Simulation summary

[LAK on r2SCAN geometries] amorphous oxide with a metal composition of In:Ga:Zn = 1:3:2, Zn atom (bonded to 4 O; 2.46 Å from the defect) at interstitial H (charge +1; as a hydroxyl; nearest metals Zn at 2.5 Å, In at 2.5 Å, Ga at 2.5 Å, Zn at 2.6 Å and In at 2.7 Å) (remark: such values missed their lab check; a learned potential made the glass): ⁶⁷Zn quadrupole coupling C_Q (eQV_zz/h) = 49.2 MHz
[DD-PBE0 on HSE06 geometries] β-silicon nitride, (O_i–P_Si) defect complex, charge 0, spin 1/2, about Cs symmetry: total nitrogen spin population = 0.98 electrons, total oxygen spin population = 0.00 electrons, total phosphorus spin population = 0.00 electrons, total silicon spin population = 0.02 electrons
[binary-encounter-Bethe (BEB) theory on Hartree-Fock orbitals with an ωB97M-V threshold] gaseous Al(OiPr)3, name: triisopropoxoaluminium (remark: not checked against measurements): ⟨σ_ion v⟩ for Maxwellian electrons at kT_e = 2 eV = 4e-16 m³/s, ⟨σ_ion v⟩ for Maxwellian electrons at kT_e = 3 eV = 3.9e-15 m³/s, ⟨σ_ion v⟩ for Maxwellian electrons at kT_e = 5 eV = 3e-14 m³/s, ⟨σ_ion v⟩ for Maxwellian electrons at kT_e = 10 eV = 1.8e-13 m³/s
[BEEF-vdW on rescaled rev-vdW-DF2 geometries] one Al atom filling a single Si vacancy 0.3 Å beneath the Ni/Si-terminated (111) facet of NiSi, axes b < a < c (remark: the same calculation in rev-vdW-DF2 missed its lab check on pure metals): ΔE_sub (Al from Al(s), Si to Si(s)) = -0.18 eV, solute segregation energy (zero at the corresponding site 4.9 Å deep, negative where this site is more stable) = -0.05 eV
[DFT-r2SCAN] amorphous InGaZnO4 of low density (5.24 g/cm³), O atom (bonded to 2 In, 1 Ga and 1 Zn; 2.90 Å from the defect) at an O vacancy holding two H (charge 0; as two H on metals; the missing O was bonded to 2 Ga and 2 Zn; nearest metals Ga at 1.8 Å, Zn at 2.1 Å, Ga at 2.7 Å, Zn at 2.7 Å and Zn at 3.6 Å) (remark: not checked against measurements; a learned potential made the glass; includes a lasting rearrangement of the glass; with the core hole its sign may differ): O 1s binding energy shift without final-state effects, relative to the O average in the defect-free film = -0.18 eV, initial-state ΔBE(O 1s) vs. the same atom without the defect = -0.35 eV
[r2SCAN-D4/SMD//B3LYP-D4] aqueous cleavage of the Si-O bond of Si(CH3)3-OSi(OH)3 (a cluster model of a silylated oxide or low-k film) by H3PO4, 3 further explicit waters, etchant at 1 mol/L, direct path with no adduct (remark: this method missed its lab check; the change with temperature is unreliable): base-10 logarithm of the per-bond Eyring rate in s⁻¹ at 80 °C and an etchant concentration of 1 mol L⁻¹ = -4.0, base-10 logarithm of the per-bond Eyring rate in s⁻¹ at 160 °C and an etchant concentration of 1 mol L⁻¹ = -2.7
[DFT-PBEsol] ordered Hf0.5Zr0.5O2 in No. 7, copper hopping between interstitial positions, an ordered alloy, path: the lowest for long-range travel along one line, charge +2 (remark: a rival form or path lies close; not checked against measurements): activation volume for migration (positive when the barrier increases with pressure) = 2.0 Å³
[r2SCAN+rVV10] zinc blende ZnO with Mg on 58.3% of the cation sites, stress-free, one quasi-random Mg28Zn20O48 cell (remark: not checked against measurements): a-axis length = 4.545 Å
[HSE06 ΔSCF on r2SCAN geometries] amorphous oxide with a metal composition of In:Ga:Zn = 3:1:1, Ga atom (neighbours O at 1.86, 1.87, 1.93, 1.98 and 2.05 Å; nearest metal In at 3.00 Å), defect-free, quenched sample 2 (remark: not checked against measurements; a learned potential made the glass): Ga 2p chemical shift in binding energy, referenced to the average of all Ga sites in the defect-free film = -0.26 eV
[DFT-r2SCAN] AlN in P63mc, ordered alloy with Cd on 1 of 8 Al sites, wurtzite structure, neutral Al7CdN8 cell of symmetry P3m1, in tension along [0001], other stresses relaxed: Al-N bond length (most elongated bond of this type) under a tensile strain of 12.5% = 2.300 Å, Al-N bond length (most elongated bond of this type) under a tensile strain of 13.8% = 2.486 Å
[rev-vdW-DF2] surface step SiHOC(CH3)(CHC(CH3)(O))* → SiOC(CH3)(CHC(CH3)(O))* + H* on the Rh(111) surface (remark: this method missed its lab check): activation energy from the adsorbed reactant = 0.23 eV
[optB88-vdW//rev-vdW-DF2] C6* chain cleavage to CCCCC* and C* on Mo(321), chain-C6: a chain of bare carbon atoms (remark: the same calculation in rev-vdW-DF2 missed its lab check): activation energy from the adsorbed reactant = 1.09 eV
[ωB97M-V/SMD//B3LYP-D4] the aqueous oxidation of the Ge-H bond of GeH3-H by peracetic acid, 3 further explicit waters, etchant at 1 mol/L, one-step oxidation (remark: this method missed its lab check): Eel(reactant complex) − Eel(separated reactants) = -18.7 kJ mol⁻¹, electronic energy of the exit-channel complex relative to the separated-reactant asymptote = -394.8 kJ mol⁻¹
[DFT-HSE06] 4H-silicon carbide, (V_Si–N_C) defect complex, 4H polytype, charge -2, spin 1/2, on the hexagonal site of C and the quasi-cubic site of Si, about C1 symmetry, nucleus: C with 4 Si at 1.88 to 1.90 Å, 2.92 Å from the atom with the most spin: ¹³C hyperfine A-tensor eigenvalue closest to zero = 14.6 MHz, middle principal component of the carbon-13 HFC tensor (ordered by magnitude) = 14.7 MHz, A(¹³C) principal value (largest in magnitude) = 26.7 MHz, core polarisation term of the ¹³C isotropic HFCC = -3.84 MHz
[DFT (LDA)] parallel bilayer of BN in Ab Ab stacking, at -1% biaxial strain, sites lettered from the bottom, anions in capitals (remark: not checked against measurements): energy relative to Ab Bc stacking = 25.40 meV per unit cell, interlayer separation measured between the facing planes of atoms = 3.569 Å
[rev-vdW-DF2] Ru(C2H5)Cp(CO)2 adsorbed on Ru(10-15) precovered with 8.9 NH per nm², 1.69 nm² cell: Bader charge on the adsorbate (net) = -0.89 e, change in surface work function after adsorption = 0.29 eV, top harmonic vibrational frequency of the adsorbed species = 3163 cm⁻¹
[rev-vdW-DF2] reaction CH2NH* → CH2N* + H* on Ru/Si-terminated CsCl-type RuSi(110) (remark: this method missed its lab check): activation energy from the adsorbed reactant = 0.81 eV, apparent activation barrier, referenced to the gas-phase reactant = -0.45 eV
[PBEsol on r2SCAN geometries] carbon in No. 227, copper interstitial at a coherent twin boundary (CTB) lying on (111), charge +1 (remark: not checked against measurements): segregation energy at the lowest-energy site in the fault (negative = bound) = -1.123 eV
[r2SCAN + Boltzmann transport (3- and 4-phonon scattering)] zinc-blende aluminum phosphide in No. 216 (remark: only informally compared with measurements): isotopically pure lattice thermal conductivity at 300 K = 106 W m⁻¹ K⁻¹
[PBEsol on rescaled r2SCAN geometries (VASP)] silver in No. 225, substitutional Mg on the Ag site at the (111) intrinsic stacking fault, relative to its site in the bulk (remark: not checked against measurements): E_seg (hexagonal stacking, 1.2 Å from the fault midplane) = -0.020 eV, site energy at 3.6 Å from the fault center (cubic stacking) = -0.006 eV
[LAK on r2SCAN geometries] a-GaZnO (Ga:Zn = 1:1), O atom (bonded to 4 Zn; 3.03 Å from the defect) at interstitial H (charge -1; as H on metal; nearest metals Zn at 1.6 Å, Zn at 1.9 Å, Ga at 2.2 Å, Ga at 3.0 Å and Ga at 3.1 Å) (remark: such values missed their lab check; a learned potential made the glass; usually not the lowest form at this charge): nuclear quadrupole coupling constant C_Q of ¹⁷O = 2.04 MHz
[LAK + defect scattering theory] titanium disilicide in No. 70, Ru_Si center, with a the shortest axis and c the longest (remark: not checked against measurements): isotropic average of the dilute-limit defect resistivity per at.% = 30.4 μΩ cm per at.%
[DFT-r2SCAN] wurtzite AlN with Lu on 8.33% of the cation sites, (0001) film at -1% biaxial strain, one quasi-random Al44Lu4N48 cell (remark: not checked against measurements): a-axis length = 3.129 Å, c-axis length = 5.051 Å
[DD-r2SCAN] alpha-Al2O3 in R-3c, vacancy of Al, in its lowest form at each charge (remark: not checked against measurements): lowest principal elastic dipole moment at charge -3 and EF = Ev (positive sign: defect expands the lattice) = -0.9 eV, elastic dipole tensor, middle principal component, q = -3, EF at VBM, positive if the defect expands the lattice = 17.3 eV, elastic dipole tensor, max. principal value (q = -3, EF at VBM, > 0 for expansion) = 17.3 eV